compound	space group	system	theory	remark	result
Sc4Co2Cu(0001) slab	No. 166	14.1 Å slab	r2SCAN+rVV10	-	vacuum work function 2.89 eV
tysonite LaF3	No. 165	Cl(F) (next to 6 F and 3 La), sublattice concentration 1/54	BEEF-vdW	doubtful: it includes the strain energy of another functional's geometry	substitutional energy 3.04 eV
FrK2As	Fm-3m	Si substituting for As, 1 in 8	MS1	-	total magnetic moment per cell 1 μB; highest spin moment of any atom 0.178 μB
CaNiAl	-	slab model of the (010) surface, around 8 Å in thickness, indices relative to the ordered structure's axes, outermost Ni exchanged for Co	HSE06	-	N(E) within ~0.2 eV of EF 0.552 states/eV per atom; spin polarisation in the vicinity of the Fermi level -10.61 %; highest spin moment of any atom 1.853 μB
akimotoite (MgSiO3)	R-3	Ir substituting for Mg, 1 in 14	r2SCAN	doubtful: differences from other cells or methods may come from unequal k-meshes, smearings or other settings	highest spin moment of any atom 0.702 μB
SrSiAs2O8	No. 12	-	r2SCAN	-	E_f -2.14 eV atom⁻¹
ZrCoGe	P4/nmm	-	r2SCAN	-	E_f -0.67 eV atom⁻¹
Na2LaBiTe4	No. 10	Bi(i) (q = 0), calculated in a cell of 32 atoms	DD-r2SCANH	-	calculated occupied-unoccupied gap 0.767 eV; total magnetic moment per cell 1 μB; highest spin moment of any atom 0.239 μB
Hf3Pt2NiAl3	No. 157	-	PBEsol	-	N(E) within ~0.4 eV of EF 0.370 states/eV per atom
YGaAl6N8	No. 111	V(N) (q = 0) (next to 3 Al and 1 Y), calculated in a cell of 32 atoms	r2SCAN	doubtful	total magnetic moment per cell 1 μB
chalcopyrite MgSiAs2	No. 122	Pt(Si), sublattice concentration 1/16	r2SCAN+D3(BJ)	-	total magnetic moment per cell 2 μB; highest spin moment of any atom 0.431 μB
monoclinic wolframite ScNbO4	-	Ta(Sc), sublattice concentration 1/4	LMBJ	-	total magnetic moment per cell 2 μB; highest spin moment of any atom 0.817 μB